Computed values

1. quartz (silica) in P3$_2$21, As–N defect pair ($\mathrm{As_{Si}}$–$\mathrm{N_{O}}$), charge -1, spin 1/2, about C1 symmetry, nucleus: O with 1 Si at 1.61 Å and 1 As at 1.80 Å, 1.8 Å from the atom with the most spin: PBEsol on HSE06 geometries (remark: this charge is never the stable one) isotropic ¹⁷O hyperfine constant A$_{iso}$ -63.9 MHz, oxygen-17 anisotropic hyperfine constant b, defined by A∥ = a + 2b -4.67 MHz, ¹⁷O quadrupole coupling constant -6.83 MHz, Voronoi spin population of the atom 0.034 electrons
2. amorphous InGaZnO_x (In/Ga/Zn molar ratio 1/1/2), O atom (bonded to 3 In and 1 Zn; 3.33 Å from the defect) at interstitial H (charge -1; as H on metal; nearest metals Zn at 1.7 Å, Zn at 1.7 Å, Ga at 2.5 Å, Zn at 3.0 Å and Ga at 3.2 Å): HSE06 on r2SCAN geometries (remark: such values missed their lab check; a learned potential made the glass; usually not the lowest form at this charge) oxygen-17 quadrupolar coupling C_Q -2.81 MHz
3. SiH$_3$CH$_3$* → SiH$_2$CH$_3$* + H* on the Si-terminated CoSi$_2$(111) surface: harmonic transition-state theory on optB88-vdW//rev-vdW-DF2 (remark: the same calculation in rev-vdW-DF2 missed its lab check on barriers) log10 k$_{fwd}$ (s⁻¹) at 200 °C 6.9, log10 k$_{fwd}$ (s⁻¹) at 300 °C 7.8, log10 k$_{fwd}$ (s⁻¹) at 400 °C 8.3, log10 of the reverse rate constant in s⁻¹ at 300 °C, per site at unit coverages 2.0, base-10 logarithm of the reactive sticking coefficient at 300 °C -4.2
4. oxygen vacancy (V_O) close to the interface between amorphous HfO$_2$ and amorphous InGaZnO$_4$, 0.9 Å into the amorphous InGaZnO4 from interface 2, at a site bonded to 2 Ga + 1 Hf: HSE06 hybrid DFT (remark: one site in one model) net spin moment of the cell at charge 0 0.00 μB, d(Ga–Ga), shortest across the vacancy in the 0 charge state 2.88 angstrom
5. gas-phase dissociation AlMe2(nPr) → AlMe2 + nPr: PBE0-D3(BJ)//ωB97X-D3(BJ) (remark: not checked against measurements) energy required to break the bond at T = 0 K 3.14 eV
6. hydroxylated m-HfO$_2$(001) with 7.6 bridging OH/nm², band of the antisymmetric C-H stretch of CH3 bonded to Si (6 modes per cell) at the reacting site after the step O-H* + SiMe3(NMe2) → O-SiMe3* + HNMe2, 1.1 nm² cell: r2SCAN+rVV10 (remark: not checked against measurements; the product may have lower forms) IR intensity per cell with the field normal to the surface 22 km/mol
7. monoclinic zirconia in P2$_1$/c, La incorporated on the Zr sublattice, charge 0, spin 1/2, about C1 symmetry, nucleus: Zr with 7 O at 2.06 to 2.26 Å, 6.83 Å from the atom with the most spin: PBEsol on HSE06 geometries (remark: a lower, rearranged state exists; the isotropic part is numerically unsure by about 3 MHz; the isotropic part lacks core polarization) isotropic component of the ⁹¹Zr hyperfine tensor -2.34 MHz
8. dissociation step *Ti(NH$_2$)F → *TiF + *NH$_2$ on the (100) facet of TiN terminated by both N and Ti: harmonic transition-state theory on rev-vdW-DF2 (remark: this method missed its lab check on barriers; the saddle is mainly another motion than the bond's breaking) log10 k$_{fwd}$ (s⁻¹) at 200 °C -6.5, log10 k$_{fwd}$ (s⁻¹) at 300 °C -2.9, log10 k$_{fwd}$ (s⁻¹) at 400 °C -0.5, log10 of the reverse rate constant in s⁻¹ at 300 °C, per site at unit coverages 12.6
9. amorphous indium zinc oxide (1:2 In:Zn) with one O replaced by N, charge -1, as a nitride ion, with N bonded to Zn at 1.90 Å, Zn at 2.05 Å, In at 2.08 Å, In at 2.10 Å: r2SCAN meta-GGA (remark: a learned potential made the glass) highest harmonic wavenumber of the defect with the host atoms frozen 640 cm-1, Bader charge q$_{Bader}$ of that N -1.47 e
10. InGaZnO4 in P2/m, Zn on Ga's site next to interstitial H, Ga and Zn ordered in rows, charge +1, spin 1/2, about C1 symmetry, nucleus: Ga with 5 O at 1.85 to 2.14 Å, 1.94 Å from the atom with the most spin: HSE06 hybrid DFT ⁶⁹Ga quadrupole coupling constant 18.0 MHz, η$_{EFG}$ 0.77, Voronoi spin population of the atom -0.010 electrons, local s-channel spin population (PAW-sphere projection) -0.004 electrons, spin-up minus spin-down p occupation in the atom's PAW sphere -0.009 electrons, d-orbital spin population in the atom's PAW sphere -0.001 electrons
11. Si$_3$N$_4$/Si(111), Si atom (bonded to 4 N at 1.62 to 1.88 Å; 5.7 Å into the amorphous Si3N4 from the interface) in a stack: HSE06 hybrid DFT (remark: one small model of the interface) ground-state IAO charge of Si 1.52 e
12. gas-phase reaction AlH2(SH) → AlH2 + SH: ωB97M-V//PBE0-D3(BJ) (remark: not checked against measurements) BDE_298 412.2 kJ mol⁻¹, Gibbs energy change on reaction at 298 K and 1 bar 370 kJ mol⁻¹, Gibbs energy change on reaction at 500 K and 1 bar 342 kJ mol⁻¹, Gibbs energy change on reaction at 700 K and 1 bar 313 kJ mol⁻¹
13. Al adatom on Al-terminated L12 Al3Zr(110), ideal cut, lowest-energy termination: PBEsol + transition-state theory with r2SCAN vibrations (remark: the same calculation in r2SCAN missed its lab check on pure metals' adatoms) log10 of the single-defect diffusivity in the [001] direction in cm² s⁻¹ at 300 °C -9.0, log10 of the surface mass-transport diffusivity δD (cm³/s) at 100 °C along [001], stoichiometric crystal -26.4, log10 of the surface mass-transport diffusivity δD (cm³/s) at 300 °C along [001], stoichiometric crystal -20.6, log10 of the surface mass-transport diffusivity δD (cm³/s) at 400 °C along [001], stoichiometric crystal -19.0
14. amorphous In-Zn-O with In:Zn = 1:5, Zn atom (bonded to 4 O; 3.14 Å from the defect) at interstitial H (charge -1; as H on metal; nearest metals Zn at 1.6 Å, Zn at 1.7 Å, Zn at 2.4 Å, Zn at 2.6 Å and Zn at 3.1 Å): r2SCAN meta-GGA (remark: such values missed their lab check; a learned potential made the glass; usually not the lowest form at this charge) nuclear quadrupole coupling constant C_Q of ⁶⁷Zn 12.2 MHz, quadrupolar asymmetry 0.33
15. NbAs in I41md, free-standing 1.21 nm thick (100) film, 7 atomic layers: r2SCAN meta-GGA (remark: not checked against measurements; magnetic here, unlike the bulk, perhaps spuriously) energy ΔE above the bulk crystalline phase (T = 0 K) 0.432 eV per atom, excess energy normalized by the nominal surface area at 0 K 2.37 J/m²
16. pristine Pt-terminated (101) surface of I4/mmm Pt$_2$Si, cut with its top layer 0.82 Å above the next (Si) layer, primitive surface cell: PBEsol + Boltzmann transport (remark: the same calculation in r2SCAN missed its lab check on pure metals) diffusivity of surface scattering, 1 - p (0 if perfectly specular) 0.724, resistivity size-effect coefficient per surface, Δρ × t, thick-film limit, average over current directions 18.84 μΩ cm nm, Δρ·d per surface, thick-film limit, I ∥ [010] 17.22 μΩ cm nm, Δρ·d per surface, thick-film limit, I ∥ [10$\bar{1}$] 20.53 μΩ cm nm, diffuse scattering fraction 1 - p before relaxation (0 for specular scattering) 0.678, fully diffuse value of one surface's contribution to (ρ − ρ$_0$)d in a thick film 26.02 μΩ cm nm
17. N vacancy near the interface of a Si$_3$N$_4$ layer on the polar faces of Al$_{0.25}$Ga$_{0.75}$N, 1.4 Å into the amorphous Si3N4 from interface 2, the N face, (000-1), of Al0.25Ga0.75N against Si3N4, at a site bonded to 3 Si: r2SCAN meta-GGA (remark: one site in one model; not converged with the cell's size; the same calculation in HSE06 missed its lab check) effective correlation energy U_eff at charge state 0 -0.99 eV
18. loss of one Cl atom from adsorbed SiCl$_2$N(CH$_3$)$_2$ to the surface, forming SiClN(CH$_3$)$_2$* and Cl*, on Si-terminated WSi$_2$(112) in the tetragonal phase: rev-vdW-DF2 (remark: not checked against measurements) reaction energy for separately adsorbed reactants and products -0.08 eV
19. free-standing (110) film of 16 cation layers cut from zinc blende (F-43m) AlN, indexed on a 4.4 × 4.4 × 4.4 Å cell, bare: r2SCAN+rVV10 (remark: not checked against measurements) avg. bond length (cation layer no. 7 from the surface, top/bottom avg.) 1.889 angstrom, avg. bond length (cation layer no. 8 from the surface, top/bottom avg.) 1.889 angstrom
20. Ag at the coincidence boundary between Cu (111) and hexagonal wurtzite AlN (000$\bar{1}$) terminated by N, one solute atom per 0.72 nm², matched at 13:9 surface cells, rotated by 13.9°, AlN strained by -2.2% and -2.2%: DFT (PBEsol) (remark: the same calculation in r2SCAN missed its lab check; an idealized interface, with no sites tried inside the AlN; the fracture surfaces are metastable; the conductor would break within itself first) free-surface minus interface segregation energy per solute atom (Rice-Wang, negative = embrittling), with the solute on the Cu fracture surface -0.48 eV
21. the reaction CH3CCH* → CH2CCH* + H* on Si-terminated IrSi(011) (axes b < a < c): rev-vdW-DF2 (remark: this method missed its lab check) forward activation barrier from the adsorbed reactant 0.98 eV, transition-state level on the energy profile, with the gas-phase reactant as zero -1.17 eV
22. 4H-SiC in P63mc, interstitial O next to interstitial O, 4H polytype, charge +1, spin 1/2, about Cs symmetry, nucleus: O with 1 C at 1.39 Å and 2 Si at 1.70 to 1.71 Å, part of the defect, 1.39 Å from the atom with the most spin: PBEsol on HSE06 geometries (remark: this charge is never the stable one) isotropic ¹⁷O hyperfine constant A$_{iso}$ -15.7 MHz, oxygen-17 anisotropic hyperfine constant b, defined by A∥ = a + 2b -5.84 MHz, ¹⁷O quadrupole coupling constant 9.00 MHz, Voronoi spin population of the atom 0.038 electrons
23. the first intermediate in the aqueous cleavage of the Si-N bond of Si(CH2SiH3)(OH)2-NHSiH3 (a cluster model of SiCN) by F⁻, 3 further explicit waters, etchant at 1 mol/L, associative path; at this point: adduct: ωB97M-V/SMD//B3LYP-D4 Si-N WBO (bond to leaving group) 0.71, IAO charge on the central Si atom 1.76 e, IAO partial charge of the leaving nitrogen atom -1.16 e, new-bond Si–F Wiberg index 0.41
24. wurtzite GaN with Ca on 16.7% of the cation sites and Hf on 16.7% of the cation sites, stress-free, one quasi-random Ga32Ca8Hf8N48 cell: r2SCAN+rVV10 mean Born effective charge of nitrogen at right angles to the c axis -2.76 e, average Born effective charge of N, ∥ c -2.89 e
25. an isolated pair of neutral Ir and Bi atoms, lowest electronic state found, relative to the separate atoms: scalar-relativistic PBE0 (remark: not checked against measurements; lacks spin-orbit coupling, which matters here) V(r = 1.2 Å) 160.0 eV, V(r = 1.3 Å) 104.1 eV, V(r = 1.4 Å) 67.34 eV, V(r = 1.5 Å) 42.48 eV, V(r = 1.6 Å) 25.80 eV, V(r = 1.8 Å) 7.796 eV
26. the reaction CHCHCHCC* → C2H2* + CHCC* on Si-terminated NbSi2(10-12): rev-vdW-DF2 (remark: this method missed its lab check; the barrier may be far too high, as the path may not begin at the reactant's lowest pose) forward activation barrier from the adsorbed reactant 1.68 eV
27. rearranged form of bare β-Si3N4(0001), recoil ejection of N from the surface, kick 50° from the outward normal at a random open azimuth to the N atom, which has 2 N-Si bonds to the surface and is outermost, 1.50 nm² cell at 0 K: r2SCAN molecular dynamics (remark: not checked against measurements) outward kinetic energy of the emitted nitrogen atom far from the surface, estimated for a recoil of 10.76 eV 0.12 eV, outward kinetic energy of the emitted nitrogen atom far from the surface, estimated for a recoil of 12.25 eV 0.78 eV, outward kinetic energy of the emitted nitrogen atom far from the surface, estimated for a recoil of 16.72 eV 2.77 eV
28. tetragonal Ga$_4$Ba in I4/mmm, r2SCAN structure: PBEsol + Boltzmann transport with a constant mean free path (remark: the same calculation in r2SCAN missed its lab check; the mean Hall coefficient's sign depends on the scattering that is assumed) initial slope dρ_H/dB of the ordinary Hall resistivity for B ∥ a at 295 K (negative if electron-like) -0.855 ×10⁻¹⁰ m³/C, weak-field ordinary Hall constant at 295 K for a c-axis field (positive if hole-like) -4.92 ×10⁻¹⁰ m³/C, direction-averaged ordinary low-field Hall coefficient R$_H$ at 295 K (negative for electrons) -2.21 ×10⁻¹⁰ m³/C
29. wurtzite gallium nitride, Ge incorporated on the N sublattice, charge -1, atom: Ga with 3 N at 1.96 Å and 1 Ge at 2.21 Å, 2.2 Å from the defect: HSE06 ΔSCF on r2SCAN geometries (remark: such values missed their lab check, which had only other elements) Ga 2p XPS chemical shift relative to the defect-free host -0.99 eV
30. zinc blende indium phosphide, Ir incorporated on the In sublattice, net spin 2 μB at charge 0 and 3 μB at charge -1: HISS (remark: the spin is unsure; such values missed their lab check) vertical photoluminescence energy for electron capture at charge 0 0.43 eV, vertical photoionization energy for electron emission from charge state -1 0.84 eV, classical (Franck-Condon) emission energy for radiative hole capture at charge -1 0.89 eV, vertical optical ionization energy, hole to the valence band, initial charge state 0 1.30 eV
31. the aqueous cleavage of the Si-N bond of Si(OSiH3)(NH2)2-NHSiH3 (a cluster model of silicon oxynitride) by HF with H3O⁺, 3 further explicit waters, etchant at 1 mol/L, its parts already together, an alternative to the lowest path found, associative path: ωB97M-V/C-PCM//B3LYP-D4 (remark: this method missed its lab check; ωB97M-V's Si-N barriers are far below those from measured etch rates) free energy of activation ΔG$_{act}$ (25 °C, max. rise from reactants or any prior minimum) 28.0 kJ mol⁻¹
32. hexagonal PtLi in P$\bar{6}$m2, r2SCAN structure: DFT (PBEsol) ballistic-limit conductance per cross-sectional area, current crossing the (0001) plane 0.258 ×10¹⁵ S/m², ballistic-limit conductance per cross-sectional area, current crossing the (10$\bar{1}$0) plane 0.885 ×10¹⁵ S/m², ballistic-limit conductance per cross-sectional area, current crossing the (11$\bar{2}$0) plane 0.937 ×10¹⁵ S/m², ballistic-limit conductance per cross-sectional area, current crossing the (10$\bar{1}$1) plane 0.795 ×10¹⁵ S/m²